Pt₄Pd₂Ta (space group C2/m)
functional: DFT (r2SCAN)
unscreened Drude plasma energy: 3.56 eV
smallest eigenvalue of the unscreened plasma frequency tensor: 2.82 eV
−ε′/ε″ (633 nm): 0.14
solar absorptance α_s (opaque): 35 %
T_vis of a 10 nm film: 16 %
width of the hyperbolic frequency range: 0.00 eV

Sr2Ga3Al (space group Fmmm)
functional: DFT (r2SCAN)
unscreened Drude plasma energy: 3.73 eV
smallest eigenvalue of the unscreened plasma frequency tensor: 2.65 eV
ħω of the lowest plasmon: 11.65 eV
−ε′/ε″ (633 nm): 0.23
solar absorptance α_s (opaque): 52 %
T_vis of a 10 nm film: 46 %

ZnAuZr₄C₂ (space group P6̄m2)
functional: DFT (r2SCAN)
unscreened Drude plasma energy: 3.23 eV
smallest eigenvalue of the unscreened plasma frequency tensor: 2.02 eV
ħω of the lowest plasmon: 14.63 eV
solar absorptance α_s (opaque): 46 %
T_vis of a 10 nm film: 43 %
width of the hyperbolic frequency range: 0.00 eV

ScZn3 (space group P63/mmc)
functional: DFT (r2SCAN)
unscreened Drude plasma energy: 4.76 eV
smallest eigenvalue of the unscreened plasma frequency tensor: 4.53 eV
ħω of the lowest plasmon: 13.86 eV
−ε′/ε″ (633 nm): 0.59
solar absorptance α_s (opaque): 33 %
T_vis of a 10 nm film: 31 %

Au₂SrBa (space group Amm2)
functional: DFT (r2SCAN)
unscreened Drude plasma energy: 3.86 eV
smallest eigenvalue of the unscreened plasma frequency tensor: 3.14 eV
ħω of the lowest plasmon: 2.13 eV
width of the transparent window on the high-energy side of the plasmon: 0.00 eV
−ε′/ε″ (633 nm): 0.76
solar absorptance α_s (opaque): 45 %

Ga₃ZnSr₄ (space group Imm2)
functional: DFT (r2SCAN)
unscreened Drude plasma energy: 2.69 eV
smallest eigenvalue of the unscreened plasma frequency tensor: 1.96 eV
ħω of the lowest plasmon: 10.55 eV
−ε′/ε″ (633 nm): 0.14
solar absorptance α_s (opaque): 47 %
T_vis of a 10 nm film: 37 %

Ta5Nb2Pt (space group C2/m)
functional: DFT (r2SCAN)
unscreened Drude plasma energy: 4.46 eV
smallest eigenvalue of the unscreened plasma frequency tensor: 4.20 eV
ħω of the lowest plasmon: 22.25 eV
−ε′/ε″ (633 nm): 0.36
solar absorptance α_s (opaque): 33 %
T_vis of a 10 nm film: 20 %

YCu2AlGe (space group I4mm)
functional: DFT (r2SCAN)
unscreened Drude plasma energy: 5.79 eV
smallest eigenvalue of the unscreened plasma frequency tensor: 5.31 eV
ħω of the lowest plasmon: 14.71 eV
−ε′/ε″ (633 nm): 0.07
solar absorptance α_s (opaque): 43 %
T_vis of a 10 nm film: 34 %

La₄PTeS₂ (space group P2/m)
functional: r²SCAN+rVV10
unscreened Drude plasma energy: 3.26 eV
smallest eigenvalue of the unscreened plasma frequency tensor: 2.64 eV
ħω of the lowest plasmon: 1.82 eV
width of the transparent window on the high-energy side of the plasmon: 0.00 eV
solar absorptance α_s (opaque): 55 %
T_vis of a 10 nm film: 76 %

Ga₂Rh₂YLa (space group P3̄m1)
functional: DFT (r2SCAN)
unscreened Drude plasma energy: 4.51 eV
smallest eigenvalue of the unscreened plasma frequency tensor: 3.17 eV
ħω of the lowest plasmon: 13.30 eV
−ε′/ε″ (633 nm): 0.11
solar absorptance α_s (opaque): 39 %
T_vis of a 10 nm film: 27 %

ScNbSnC (space group P63mc)
functional: DFT (r2SCAN)
unscreened Drude plasma energy: 4.17 eV
smallest eigenvalue of the unscreened plasma frequency tensor: 3.14 eV
ħω of the lowest plasmon: 16.15 eV
solar absorptance α_s (opaque): 48 %
T_vis of a 10 nm film: 22 %
width of the hyperbolic frequency range: 0.00 eV

AgPdMgCa (space group F4̄3m)
functional: DFT (r2SCAN)
unscreened Drude plasma energy: 6.56 eV
ħω of the lowest plasmon: 8.36 eV
−ε′/ε″ (633 nm): 5.1
solar absorptance α_s (opaque): 18 %
T_vis of a 10 nm film: 63 %
average interband ε₂ between 800 and 2500 nm: 36

Ta₂TiS₆ (space group C2/m)
functional: r²SCAN+rVV10
unscreened Drude plasma energy: 3.97 eV
smallest eigenvalue of the unscreened plasma frequency tensor: 1.34 eV
ħω of the lowest plasmon: 21.31 eV
solar absorptance α_s (opaque): 60 %
T_vis of a 10 nm film: 52 %
width of the hyperbolic frequency range: 0.48 eV

Ti3Rh5 (space group Cmmm)
functional: DFT (r2SCAN)
unscreened Drude plasma energy: 3.61 eV
smallest eigenvalue of the unscreened plasma frequency tensor: 3.35 eV
ħω of the lowest plasmon: 10.02 eV
solar absorptance α_s (opaque): 40 %
T_vis of a 10 nm film: 14 %
width of the hyperbolic frequency range: 0.00 eV

Co₃FeTi₂ (space group R3̄m)
functional: DFT (r2SCAN)
unscreened Drude plasma energy: 3.51 eV
smallest eigenvalue of the unscreened plasma frequency tensor: 3.45 eV
ħω of the lowest plasmon: 9.68 eV
−ε′/ε″ (633 nm): 0.17
solar absorptance α_s (opaque): 37 %
T_vis of a 10 nm film: 19 %

ScNbCo (space group C2/m)
functional: DFT (r2SCAN)
unscreened Drude plasma energy: 2.39 eV
smallest eigenvalue of the unscreened plasma frequency tensor: 2.02 eV
ħω of the lowest plasmon: 15.60 eV
solar absorptance α_s (opaque): 43 %
T_vis of a 10 nm film: 18 %
width of the hyperbolic frequency range: 0.00 eV